Calculated properties

| compound | space group | theory | result |
|---|---|---|---|
| BaSrRu2O6 | Amm2, no. 38 | PW91 | density of electronic states g(E) within roughly 0.2 eV on either side of the Fermi level 0.649 states/eV per atom |
| Cu | Fm-3m | revPBE | density of electronic states g(E) within roughly 0.2 eV on either side of the Fermi level 0.298 states/eV per atom; average band velocity magnitude at E_F 11.19 10⁵ m/s |